Calculated properties

Within r2SCAN, the (110) face of hafnium nitride Hf2N (P42/mnm) is found to have a work function of 3.57 eV. Within PBEsol, the (110) face of hafnium zirconium carbide HfZrC2 (P4/mmm) is found to have a work function of 4.22 eV. Within r2SCAN, the (001) face of Ti-Nb-Mo compound Ti2NbMo2 (I4/mmm) is found to have a work function of 3.26 eV. The (102) face of Ba-Ag-Sn compound BaAg2Sn2 (I4/mmm) was studied in r2SCAN, where its work function equals 3.46 eV. The (111) face of calcium platinum silicide Ca3Pt2Si2 (Pbcm) was studied in r2SCAN, where its work function equals 2.73 eV. Within r2SCAN, the (113) surface of Fe6AlGe (P4/mmm) is found to have a work function of 4.52 eV. Within r2SCAN, the (101) face of Hf-Cu-In compound Hf2Cu2In (P42/mnm) is found to have a work function of 4.23 eV. Within LDA, AlB2-type TaB2(11-22) (P6/mmm) is found to have a work function of 4.61 eV. As measured, TaB2 (P6/mmm) has a work function of 4.09 eV (298 K). Within r2SCAN, the (010) surface of Ba6Ga2O (P21/c) is found to have a work function of 2.11 eV. Within r2SCAN, CuSbSe(301) (Pnma) is found to have a work function of 4.76 eV. Within r2SCAN+rVV10, the (10-11) face of zirconium sulfide ZrS (P63/mmc) is found to have a work function of 3.62 eV. The (10-10) face of Th-Cd compound ThCd3 (P63/mmc) was studied in r2SCAN, where its work function equals 3.90 eV. Ga2As2Te5(0001) (P-3m1) was studied in rev-vdW-DF2, where its work function equals 4.77 eV. The (011) face of titanium antimonide Ti5Sb3 (Pnma) was studied in r2SCAN+rVV10, where its work function equals 4.21 eV. The (100) face of Sr-Au-Al compound SrAu2Al5 (Immm) was studied in r2SCAN, where its work function equals 4.19 eV. Within r2SCAN, the (111) face of Y-Tl-Pb compound Y2TlPb3 (Cmmm) is found to have a work function of 3.71 eV.